Calculated properties

methylated amorphous SiO2 as a model for SiOCH, with 2.8 Si–CH3 nm⁻² and 1.4 OH nm⁻², hexanethiol adsorbed, 1.45 nm² cell, gas at 10 Pa
functional: transition-state theory on HSE06-D3(BJ)//r2SCAN+rVV10
remark: not checked against measurements; one patch of a glass that a learned potential made; the slab may have a lower form
log10 of the equilibrium fractional coverage by the intact molecule, ignoring reactions (250 °C): -5.0